Simulation summary

We ran r²SCAN on LiRhB (space group P6₃/mmc) and found that its energy of formation is -0.19 eV/atom.
We ran r²SCAN on SrCo₂B₂ (space group I4/mmm) and found that its density is 5.53 g/cm³, its cohesive energy is 5.01 eV/atom and its states at Fermi level is 0.22 per eV per atom.
When Cs6AuBiF (space group F-43m) is calculated with r²SCAN, the bulk modulus is 8 GPa.
When ThTaO₄Cl (space group P1̄) is calculated with r²SCAN, the energy of formation is -3.31 eV/atom.